When a freestanding 0.73-nm-thick (111)-oriented thin film of AlCo in Pm3̄m, No. 221 (thickness 9 atomic layers, two Al-terminated surfaces, T = 300 K, I ∥ [101̄]) is calculated with r2SCAN on rescaled PBEsol geometries (remark: not checked against measurements), the width-normalised ballistic conductance for a chemical potential shift of -0.2 eV is 8.84 G₀/nm, the width-normalised ballistic conductance for a chemical potential shift of -0.1 eV is 8.14 G₀/nm, the width-normalised ballistic conductance for a chemical potential shift of +0.1 eV is 6.44 G₀/nm and the width-normalised ballistic conductance for a chemical potential shift of +0.2 eV is 5.59 G₀/nm.
When Sb on In's site in bixbyite In2O3 in Ia-3 (on the 8a site with 6 O neighbours at a mean 2.18 Å) is calculated with r2SCAN with HSE06 band edges (remark: a further charge may be stable), the maximum stable charge state is 2 e and the lower limit of the stable charge states is 0.00 e.
When the gas-phase dissociative electron attachment e⁻ + HfMeCl2 → HfMeCl + Cl⁻ is calculated with B2GP-PLYP-D3(BJ)//ωB97X-D3(BJ) (remark: not checked against measurements), the thermodynamic threshold energy at 0 K is 1.79 eV.
When the aqueous equilibrium [SiO(OH)3]⁻ + C2H4O2 ⇌ [Si(C2H3O2)(OH)4]⁻ (ligand, in any protonation state: acetate) is calculated with ωB97M-V/SMD//B3LYP-D4 with 12 explicit outer waters plus a DLPNO-CCSD(T) correction found without them (remark: not checked against measurements, and ωB97M-V/SMD's mean absolute error on binding constants is 1.8 log units), the log K_eq at 25 °C is -1.8.
We ran rev-vdW-DF2 on an ordered monolayer of the sulfonic acid C4H10O3S (R-SO3H → RSO3* + H*, R = butyl, H* on a surface anion) on bare α-Al2O3(0001) (5.11 molecules per nm², 1 per cell) (remark: this kind of calculation missed its lab check; such changes were mostly too negative) and found that its coating-induced vacuum level shift without band bending is -2.04 eV.
When substitutional Ag on Ni sites at the (110) twin boundary of MnP-type NiSi (area per solute atom of 0.68 nm²) is calculated with RPBE (remark: not checked against measurements; the fracture surfaces are metastable), the solute-induced change in the work of separation per solute atom in the Rice-Wang model, lowest-energy site on either fracture surface (negative = embrittling) is -1.45 eV.
We ran r2SCAN on r2SCAN+rVV10 geometries on a Mg atom (bonded to 5 O of the surface) of the adsorbed product of the step O-H* + O-Mg(C5H5)* → (O)2Mg* + CpH (earlier: MgCp2 binds at O-H and loses Cp as CpH) on a-InGaZnO₄ with OH coverage of 6.9 nm⁻² (adsorbed at an areal density of 0.86/nm²) (remark: one small patch, and a learned potential made the glass; the surface is metastable, as it has a lower form; the product may have lower forms) and found that its Bader effective charge of magnesium in the ground state is 1.70 e, its net Bader charge of the core-ionized magnesium atom, core-hole charge included is 2.31 e and its ΔN_Bader of the adsorbate (core-hole state minus ground state, overestimates charge transfer) is 0.38.
We ran optB88-vdW//rev-vdW-DF2 on the reaction Rh(EtCp)* → Rh(cyclo[C(CHCH3)CHCHCHCH])* + H* on Rh(111) precovered with 4.0 N per nm² (1.01 nm² cell) (remark: the same calculation in rev-vdW-DF2 missed its lab check on clean surfaces' barriers; it binds differently on the clean surface) and found that its transition-state destabilisation relative to the clean surface, both energies referenced to the gas (positive = less stable) is -0.15 eV.